DFT (r2SCAN) run on Ga2O3 (space group I4/m) finished: E_f = -1.92 eV/atom [experiment: Ga2O3 (C2/m): formation enthalpy -1080 kJ/mol (298 K)]